Calculated properties

Calculations on NbTi3O8 in #10 (-0.5% biaxial strain in the (010) plane) with GFN1-xTB (tight binding) yield a computed E_gap of 0.00 eV.
With revTPSS, we obtain for RbCa4AsO3 in #187 a computed E_gap of 1.53 eV.